Simulation summary

* MnPt5 (Amm2, orthorhombic): GGA-PBEsol mean density of states in a window of roughly ±0.4 eV centred on EF 1.197 states/eV per atom, highest spin moment of any atom 3.697 μB